Calculated properties

Sn solute at the (10-11)[1-210] symmetrical tilt grain boundary in hcp Ru, one solute atom per 0.66 nm²
functional: DFT (r2SCAN)
remark: not checked against measurements
free-surface segregation energy from a substitutional site in bulk Ru (negative if bound) (solute at its most stable site on either fracture surface): -2.69 eV